gaseous SnMe3(CF3), name: trimethyl(trifluoromethyl)tin
functional: r²SCAN-D4//ωB97X-D3(BJ)
remark: not checked against measurements; the ion is at best metastable
vertical detachment energy of the anion: 1.55 eV